Simulation summary

Compound & Functional & Remark & Result \\
\hline
cubic ZrMo2(111)/TiSi2-type RuAl2(001) stack & r²SCAN+rVV10 & this method failed a lab check: work of separation & work per unit area to separate the interface into two free surfaces 4.41 J m-2 \\
Se in Cu at 450 K & r2SCAN & - & Gibbs energy of GB segregation -0.864 eV; segregation energy at the most favourable site -1.11 eV; solute misfit volume 7.65 Å³ \\
orthorhombic SrCaSi(001)/trigonal SnS2(0001) stack & r²SCAN+rVV10 & - & work per unit area to separate the interface into two free surfaces 1.63 J m-2; minimum distance across the interface d_min 2.16 angstrom; interfacial dipole energy -2.68 eV \\
hexagonal MoTe2(0001) on γ-AgI(110), fit 3 & r²SCAN+rVV10 with HSE06 band edges & - & valence band offset of the film with respect to the substrate 0.426 eV; conduction band offset of the film with respect to the substrate -0.641 eV \\
cubic ScS(100)/cubic MgSe(100) stack & r²SCAN+rVV10 & - & minimum distance across the interface d_min 2.85 angstrom; interfacial dipole energy -0.210 eV \\
P63/mmc K3As(0001) on P42/mnm SnO2(101) & r²SCAN+rVV10 with HSE06 band edges & - & valence band offset of the film with respect to the substrate 3.01 eV; conduction band offset of the film with respect to the substrate 0.886 eV \\
tetragonal Ba2ZrO4(001)/trigonal MgI2(0001) stack & r²SCAN+rVV10 & - & work per unit area to separate the interface into two free surfaces 0.245 J m-2; minimum distance across the interface d_min 3.36 angstrom; interfacial dipole energy -0.206 eV \\
2D heterostructure PtTeSe/ZrSeS & HSE06 with r²SCAN's spin-orbit shift & - & calculated bandgap of the bottom layer 1.38 eV; calculated bandgap of the top layer 1.13 eV \\